DFT results

* NiAs-type MgSe: r2SCAN mean longitudinal polar phonon 40 meV
* Ba3Sc2O5Te (space group P4/mmm): r2SCAN mean longitudinal polar phonon 46 meV
* Bi2GeSe4 (space group R3m): r²SCAN+rVV10 and r²SCAN mean longitudinal polar phonon 17 meV
* CuPt-ordered In2AsP (space group R3m): r²SCAN+rVV10 and r²SCAN mean longitudinal polar phonon 36 meV
* Bi3ScO6 (space group P21/c): r2SCAN mean longitudinal polar phonon 47 meV
* Zn2SiS4 (space group I-42m): r2SCAN mean longitudinal polar phonon 39 meV
* CoAuS2 (space group R-3m): r2SCAN mean longitudinal polar phonon 25 meV
* MgCd2ZnSe4 (space group I-4): r²SCAN+rVV10 and r²SCAN mean longitudinal polar phonon 28 meV
* ScInS3 (space group Cmc21): r²SCAN+rVV10 and r²SCAN mean longitudinal polar phonon 41 meV
* NdOBr (space group P4/nmm): r2SCAN mean longitudinal polar phonon 36 meV
* K2AgSb (space group Cmcm): r²SCAN+rVV10 and r²SCAN mean longitudinal polar phonon 15 meV
* Tm2Sn2O7 (space group Fd-3m): r2SCAN mean longitudinal polar phonon 58 meV
* Cd2GeSiP4 (space group I-4): r2SCAN mean longitudinal polar phonon 40 meV
* Mg2B24C (space group P-4n2): r2SCAN mean longitudinal polar phonon 32 meV
* BaScS2F (space group P4/mmm): r2SCAN mean longitudinal polar phonon 41 meV
* KSbClF3 (space group Pbca): r2SCAN mean longitudinal polar phonon 30 meV